Simulation summary

At the hybrid DFT (HSE06) level, a freestanding sheet of Ge2SeTe (+1.5% uniaxial strain along a shortest lattice vector) (remark: doubtful) shows an electron affinity of 3.51 eV.

At the DFT (LDA) level, a sheet of BiSbTe3 shows an electron affinity of 4.61 eV.

At the DFT-PBEsol level, a sheet of SnS2 shows an electron affinity of 5.23 eV.

At the WC level, a freestanding sheet of GaB3N2P2 (+2% uniaxial strain in its plane, at right angles to a shortest lattice vector) (remark: doubtful) shows an electron affinity of 3.47 eV.

According to DFT (LDA), a freestanding sheet of NbSe2Cl2 (-1% uniaxial strain in its plane, at right angles to a shortest lattice vector) has an electron affinity of 4.34 eV.

According to HSE06+D3(BJ), a sheet of Ga4TeSeS2 (+1.5% uniaxial strain along a shortest lattice vector) (remark: doubtful) has an electron affinity of 3.75 eV.

According to vdW-DF2, a freestanding sheet of ScGeBiTe4 (remark: doubtful) has an electron affinity of 5.34 eV.

At the WC level, a freestanding sheet of magnesium dichloride (+0.5% biaxial strain in its plane) shows an electron affinity of 2.02 eV.

At the DFT (r2SCAN) level, a freestanding sheet of silver(I) fluoride shows an electron affinity of 5.43 eV.

At the sX-LDA level, a freestanding sheet of GeBiSbS4 (remark: doubtful) shows an electron affinity of 6.25 eV.

According to TASK, a freestanding sheet of Ge2Bi2S5 (on the lattice of Ge2Bi2Se5) has an electron affinity of 5.06 eV.

At the DFT-PBEsol level, a freestanding sheet of antimony triselenide (remark: doubtful: it relaxed to a cell whose proportions differ from the given one's by over 8%) shows an electron affinity of 4.45 eV.